Calculated properties

We ran r²SCAN on monoclinic (P21/c) ZrO2 with Gd on 6.25% of the cation sites and Ta on 6.25% of the cation sites (stress-free, one quasi-random Zr28Gd2Ta2O64 cell) and found that its mean static permittivity (at fixed strain) is 20.7, its lowest principal static permittivity (at fixed strain) is 16.8, its middle principal static permittivity (at fixed strain) is 21.9 and its highest principal static permittivity (at fixed strain) is 23.6.

When P21/c ZrO₂ co-doped with 12.5% Y and 6.25% Ge on the cation sublattice, charge-compensated by vacancies on 3.12% of O sites (unstressed, disorder represented by a single Zr₂₆Y₄Ge₂O₆₂ quasirandom cell) is calculated with HSE06, the mean static permittivity (at fixed strain) is 18.6, the lowest principal static permittivity (at fixed strain) is 16.4, the middle principal static permittivity (at fixed strain) is 19.1 and the highest principal static permittivity (at fixed strain) is 20.5.

When a (001) superlattice of rutile TiO2 and ZrO2 (2 and 2 cation planes in turn, stress-free, space group I-4, the ideal rutile cell's axes a ≤ b, single domain at 0 K and fixed strain) is calculated with r²SCAN+rVV10 with PBEsol's Born charges and ε∞ (remark: this method missed its lab check; undoped rutile TiO2 comes out much too soft), the mean static permittivity is 76.3, the static permittivity normal to the layers is 61.3, the static permittivity along a is 83.7, the static permittivity along b is 83.7 and the static permittivity along c is 61.3.

We ran r²SCAN on monoclinic (P21/c) ZrO2 with Y on 6.25% of the cation sites and compensating vacancies on 1.56% of the O sites (clamped to the polar phase's (001) plane at +1% biaxial strain, in its own lowest orientation, one quasi-random Zr30Y2O63 cell) (remark: not checked against measurements) and found that its mean static permittivity (at fixed strain) is 20.5, its static permittivity normal to the film (at fixed strain, with its long axis along the film's normal and its twofold axis in the film's plane) is 17.3, its mean optical permittivity is 4.78, its lowest principal static permittivity (at fixed strain) is 17.1, its middle principal static permittivity (at fixed strain) is 21.9 and its highest principal static permittivity (at fixed strain) is 22.5.

We ran r²SCAN+rVV10 on Ti-doped monoclinic ZrO₂ (P21/c) with 12.5% of cation sites substituted (Zr₂₈Ti₄O₆₄ SQS supercell, one configuration, matched to the polar phase's (001) plane at -2% biaxial strain, own lowest-energy orientation) (remark: not checked against measurements) and found that its mean static permittivity (at fixed strain) is 21.3, its static permittivity normal to the film (at fixed strain, with its long axis along the film's normal and its twofold axis in the film's plane) is 17.2, its mean optical permittivity is 5.16, its lowest principal static permittivity (at fixed strain) is 16.8, its middle principal static permittivity (at fixed strain) is 23.2 and its highest principal static permittivity (at fixed strain) is 24.0.

When rutile-structured TiO₂ ((110) film strained 50% of the way to the lattice of MoO2, space group Imma, the ideal rutile cell's axes a ≤ b, single domain at 0 K and fixed strain) is calculated with PBEsol (remark: the same calculation in r2SCAN+rVV10 missed its lab check; undoped rutile TiO2 comes out much too soft), the mean static permittivity is 135, the static permittivity normal to the film is 124, the static permittivity along a is 104, the static permittivity along b is 104 and the static permittivity along c is 198.

We ran LDA on monoclinic (P21/c) HfO2 with Al on 12.5% of the cation sites and compensating vacancies on 3.12% of the O sites, with the dopants filling adjacent cation planes in turn, normal to the polar phase's b axis (stress-free, Hf28Al4O62 cell) and found that its mean static permittivity (at fixed strain) is 16.6, its lowest principal static permittivity (at fixed strain) is 14.3, its middle principal static permittivity (at fixed strain) is 17.2 and its highest principal static permittivity (at fixed strain) is 18.2.

When polar orthorhombic (Pca21) Hf0.5Zr0.5O2 ((101) film at -2% biaxial strain, one quasi-random Hf16Zr16O64 cell) is calculated with r²SCAN+rVV10 (remark: not checked against measurements), the mean static permittivity (at fixed strain) is 21.8, the static permittivity normal to the film (at fixed strain) is 22.6, the mean optical permittivity is 4.91, the static permittivity along the long axis a (at fixed strain) is 19.5, the static permittivity along b (at fixed strain) is 22.3 and the static permittivity along the polar axis c (at fixed strain) is 23.6.

When Pca2₁ HfO₂ with 6.25% Y on cation sites, compensated by vacancies on 1.56% of O sites ((001) film, +2% epitaxial strain, one Hf₃₀Y₂O₆₃ SQS supercell) is calculated with PBEsol (remark: not checked against measurements), the mean static permittivity (at fixed strain) is 24.8, the static permittivity normal to the film (at fixed strain) is 25.1, the mean optical permittivity is 5.05, the static permittivity along the long axis a (at fixed strain) is 21.4, the static permittivity along b (at fixed strain) is 28.0 and the static permittivity along the polar axis c (at fixed strain) is 25.1.

When Pca2₁ HfO₂ with 9.38% Ba on cation sites, compensated by vacancies on 4.69% of O sites (unstressed, disorder represented by a single Hf₂₉Ba₃O₆₁ quasirandom cell) is calculated with r²SCAN+rVV10 (remark: a more distorted form of the stress-free polar phase is lower), the mean static permittivity (at fixed strain) is 22.2, the static permittivity along the long axis a (at fixed strain) is 20.4, the static permittivity along b (at fixed strain) is 22.9 and the static permittivity along the polar axis c (at fixed strain) is 23.3.

We ran r²SCAN on Pca2₁ ZrO₂ with 3.12% Ca on cation sites, compensated by vacancies on 1.56% of O sites ((111) film, +1% epitaxial strain, one Zr₃₁CaO₆₃ SQS supercell) (remark: not checked against measurements) and found that its mean static permittivity (at fixed strain) is 27.1, its static permittivity normal to the film (at fixed strain) is 26.9, its mean optical permittivity is 4.96, its static permittivity along the long axis a (at fixed strain) is 22.4, its static permittivity along b (at fixed strain) is 28.8 and its static permittivity along the polar axis c (at fixed strain) is 30.0.

When Pca2₁ Hf₀.₅Zr₀.₅O₂ with 18.8% Bi on cation sites, compensated by vacancies on 4.69% of O sites (unstressed, disorder represented by a single Hf₁₃Zr₁₃Bi₆O₆₁ quasirandom cell) is calculated with LDA (remark: the polar phase is strongly distorted), the mean static permittivity (at fixed strain) is 28.2, the static permittivity along the long axis a (at fixed strain) is 26.5, the static permittivity along b (at fixed strain) is 29.1 and the static permittivity along the polar axis c (at fixed strain) is 28.9.

When a rutile TiO₂ supercell (8 formula units) with 1 Si substituting for Ti (single-domain (110) film, 0% epitaxial strain, C2/m phase, parent rutile axes a ≤ b, T = 0 K, fixed strain) is calculated with LDA (remark: the same calculation in r2SCAN+rVV10 missed its lab check; for one orientation of the dopants; undoped rutile TiO2 comes out much too soft), the mean static permittivity is 94.6, the static permittivity normal to the film is 77.6, the static permittivity along a is 80.6, the static permittivity along b is 80.6 and the static permittivity along c is 123.

When tetragonal Hf₀.₅Zr₀.₅O₂:Ce (P42/nmc, Ce at 6.25% of cations) (Hf₁₅Zr₁₅Ce₂O₆₄ SQS supercell, one configuration, matched to the polar phase's (001) plane at -3% biaxial strain, own lowest-energy orientation) is calculated with LDA (remark: the same calculation in r2SCAN+rVV10 missed its lab check), the mean static permittivity (at fixed strain) is 36.9, the static permittivity normal to the film (at fixed strain, with its fourfold axis along the film's normal) is 20.1, the lowest principal static permittivity (at fixed strain) is 20.1, the middle principal static permittivity (at fixed strain) is 40.5 and the highest principal static permittivity (at fixed strain) is 50.2.

We ran r²SCAN+rVV10 on monoclinic (P21/c) HfO2 with Al on 6.25% of the cation sites and Ta on 6.25% of the cation sites (clamped to the polar phase's (001) plane at 0% biaxial strain, in its own lowest orientation, one quasi-random Hf28Al2Ta2O64 cell) (remark: not checked against measurements) and found that its mean static permittivity (at fixed strain) is 18.2, its static permittivity normal to the film (at fixed strain, with its long axis along the film's normal and its twofold axis in the film's plane) is 15.3, its mean optical permittivity is 4.62, its lowest principal static permittivity (at fixed strain) is 15.0, its middle principal static permittivity (at fixed strain) is 19.7 and its highest principal static permittivity (at fixed strain) is 20.0.

When ZrO₂:(Y,F) in the polar Pca2₁ phase, 6.25% cation-site Y and 3.12% anion-site F (unstressed, disorder represented by a single Zr₃₀Y₂O₆₂F₂ quasirandom cell) is calculated with LDA, the mean static permittivity (at fixed strain) is 23.9, the static permittivity along the long axis a (at fixed strain) is 20.7, the static permittivity along b (at fixed strain) is 25.8 and the static permittivity along the polar axis c (at fixed strain) is 25.2.

We ran r²SCAN on Al,V-codoped polar orthorhombic ZrO₂ (Pca2₁) with 9.38% Al and 9.38% V on the cation sites (unstressed, disorder represented by a single Zr₂₆Al₃V₃O₆₄ quasirandom cell) (remark: the polar phase is strongly distorted; linear only in small fields) and found that its mean static permittivity (at fixed strain) is 36.3, its static permittivity along the long axis a (at fixed strain) is 22.2, its static permittivity along b (at fixed strain) is 39.0 and its static permittivity along the polar axis c (at fixed strain) is 47.8.

When monoclinic (P21/c) HfO2 (clamped to the polar phase's (001) plane at -3% biaxial strain, in its own lowest orientation) is calculated with r²SCAN+rVV10 (remark: not checked against measurements), the mean static permittivity (at fixed strain) is 16.3, the static permittivity normal to the film (at fixed strain, with its long axis along the film's normal and its twofold axis in the film's plane) is 14.2, the mean optical permittivity is 4.63, the lowest principal static permittivity (at fixed strain) is 13.8, the middle principal static permittivity (at fixed strain) is 17.0 and the highest principal static permittivity (at fixed strain) is 18.1.

When rutile TiO₂ with 2 B_Ti and 1 V_O per 8-f.u. cell (lowest-energy ordering found, stress-free lattice, symmetry P1, ideal rutile axes chosen so that a ≤ b, single domain, mechanically clamped response at 0 K) is calculated with LDA (remark: the same calculation in r2SCAN+rVV10 missed its lab check; the rutile cell is probably only metastable; the cell is polar, so this may be a frozen ferroelectric's response; undoped rutile TiO2 comes out much too soft), the mean static permittivity is 33.1, the static permittivity along a is 30.1, the static permittivity along b is 29.8 and the static permittivity along c is 39.5.

When TiO₂ in the rutile structure with Ti partially replaced by La and V (1 and 1, respectively, in 8 formula units) (lowest-energy ordering found, stress-free lattice, symmetry P1, ideal rutile axes chosen so that a ≤ b, single domain, mechanically clamped response at 0 K) is calculated with PBEsol (remark: the same calculation in r2SCAN+rVV10 missed its lab check; the rutile cell is partly reconstructed; the cell is polar, so this may be a frozen ferroelectric's response; undoped rutile TiO2 comes out much too soft), the mean static permittivity is 35.1, the static permittivity along a is 32.7, the static permittivity along b is 33.8 and the static permittivity along c is 38.7.

We ran PBEsol on Pca2₁ Hf₀.₅Zr₀.₅O₂ with 9.38% Ca on cation sites, compensated by vacancies on 4.69% of O sites (unstressed, disorder represented by a single Zr₁₅Hf₁₄Ca₃O₆₁ quasirandom cell) (remark: a more distorted form of the stress-free polar phase is lower; linear only in small fields) and found that its mean static permittivity (at fixed strain) is 27.8, its static permittivity along the long axis a (at fixed strain) is 21.9, its static permittivity along b (at fixed strain) is 25.4 and its static permittivity along the polar axis c (at fixed strain) is 36.0.

When rutile TiO₂ with 2 Ti replaced by Mg and 2 oxygen vacancies in a supercell of 8 formula units (lowest-energy ordering found, stress-free lattice, symmetry P1, ideal rutile axes chosen so that a ≤ b, single domain, mechanically clamped response at 0 K) is calculated with PBEsol (remark: the same calculation in r2SCAN+rVV10 missed its lab check; the rutile cell is probably only metastable; undoped rutile TiO2 comes out much too soft), the mean static permittivity is 24.0, the static permittivity along a is 25.8, the static permittivity along b is 26.5 and the static permittivity along c is 19.6.

When Pca2₁ ZrO₂ with 12.5% La on cation sites, compensated by vacancies on 3.12% of O sites ((001) film, +2% epitaxial strain, one Zr₂₈La₄O₆₂ SQS supercell) is calculated with LDA (remark: not checked against measurements; the polar phase is strongly distorted), the mean static permittivity (at fixed strain) is 34.5, the static permittivity normal to the film (at fixed strain) is 42.8, the mean optical permittivity is 5.36, the static permittivity along the long axis a (at fixed strain) is 24.9, the static permittivity along b (at fixed strain) is 36.0 and the static permittivity along the polar axis c (at fixed strain) is 42.8.

We ran r²SCAN+rVV10 on tetragonal (P42/nmc) ZrO2 with Al on 6.25% of the cation sites, Ce on 3.12% of the cation sites and compensating vacancies on 1.56% of the O sites (stress-free, one quasi-random Zr29Al2CeO63 cell) (remark: this method missed its lab check; the tetragonal cell is distorted, and is tetragonal only on average) and found that its mean static permittivity (at fixed strain) is 36.4, its lowest principal static permittivity (at fixed strain) is 20.3, its middle principal static permittivity (at fixed strain) is 43.3 and its highest principal static permittivity (at fixed strain) is 45.6.

When La/Ta co-substituted HfO₂ (monoclinic, P21/c) with cation fractions of 6.25% and 6.25%, respectively (Hf₂₈La₂Ta₂O₆₄ SQS supercell, one configuration, matched to the polar phase's (001) plane at -2% biaxial strain, own lowest-energy orientation) is calculated with r²SCAN (remark: not checked against measurements), the mean static permittivity (at fixed strain) is 18.9, the static permittivity normal to the film (at fixed strain, with its long axis along the film's normal and its twofold axis in the film's plane) is 15.8, the mean optical permittivity is 4.62, the lowest principal static permittivity (at fixed strain) is 15.4, the middle principal static permittivity (at fixed strain) is 19.7 and the highest principal static permittivity (at fixed strain) is 21.7.

When P42/nmc tetragonal Hf₀.₅Zr₀.₅O₂, La on 6.25% of cation sites, compensating O vacancies on 1.56% of O sites (Hf₁₅Zr₁₅La₂O₆₃ SQS supercell, one configuration, matched to the polar phase's (001) plane at -1% biaxial strain, own lowest-energy orientation) is calculated with LDA (remark: the same calculation in r2SCAN+rVV10 missed its lab check), the mean static permittivity (at fixed strain) is 46.6, the static permittivity normal to the film (at fixed strain, with its fourfold axis in the film's plane) is 57.2, the lowest principal static permittivity (at fixed strain) is 22.1, the middle principal static permittivity (at fixed strain) is 54.3 and the highest principal static permittivity (at fixed strain) is 63.5.

We ran r²SCAN on ZrO₂ with the monoclinic P21/c structure, Be acceptors on 3.12% of the cation sublattice, O-site vacancies (1.56%) providing charge compensation (Zr₃₁BeO₆₃ SQS supercell, one configuration, matched to the polar phase's (001) plane at +2% biaxial strain, own lowest-energy orientation) (remark: not checked against measurements) and found that its mean static permittivity (at fixed strain) is 19.8, its static permittivity normal to the film (at fixed strain, with its long axis in the film's plane and its twofold axis in the film's plane) is 21.9, its mean optical permittivity is 4.76, its lowest principal static permittivity (at fixed strain) is 16.7, its middle principal static permittivity (at fixed strain) is 20.8 and its highest principal static permittivity (at fixed strain) is 21.9.

When tetragonal (P42/nmc) ZrO₂ co-doped with 6.25 at.% La and 3.12 at.% Mo (cation basis) (unstressed, disorder represented by a single Zr₂₉La₂MoO₆₄ quasirandom cell) is calculated with r²SCAN+rVV10 (remark: this method missed its lab check), the mean static permittivity (at fixed strain) is 38.5, the lowest principal static permittivity (at fixed strain) is 24.0, the middle principal static permittivity (at fixed strain) is 41.1 and the highest principal static permittivity (at fixed strain) is 50.3.

When monoclinic (P21/c) ZrO2 with Ca on 3.12% of the cation sites and Ta on 6.25% of the cation sites (stress-free, one quasi-random Zr29Ta2CaO64 cell) is calculated with PBEsol, the mean static permittivity (at fixed strain) is 21.0, the lowest principal static permittivity (at fixed strain) is 17.0, the middle principal static permittivity (at fixed strain) is 22.0 and the highest principal static permittivity (at fixed strain) is 24.1.

When the polar Pca2₁ phase of HfO₂ with 3.12 cat.% Te (unstressed, disorder represented by a single Hf₃₁TeO₆₄ quasirandom cell) is calculated with r²SCAN, the mean static permittivity (at fixed strain) is 22.5, the static permittivity along the long axis a (at fixed strain) is 20.5, the static permittivity along b (at fixed strain) is 24.4 and the static permittivity along the polar axis c (at fixed strain) is 22.4.

When monoclinic (P21/c) Hf0.5Zr0.5O2 with C on 6.25% of the cation sites (stress-free, one quasi-random Hf15Zr15C2O64 cell) is calculated with LDA, the mean static permittivity (at fixed strain) is 17.2, the lowest principal static permittivity (at fixed strain) is 15.1, the middle principal static permittivity (at fixed strain) is 17.9 and the highest principal static permittivity (at fixed strain) is 18.6.

When polar orthorhombic (Pca21) HfO2 with Y on 3.12% of the cation sites and Nb on 3.12% of the cation sites (stress-free, one quasi-random Hf30YNbO64 cell) is calculated with PBEsol, the mean static permittivity (at fixed strain) is 22.9, the static permittivity along the long axis a (at fixed strain) is 20.5, the static permittivity along b (at fixed strain) is 25.3 and the static permittivity along the polar axis c (at fixed strain) is 22.9.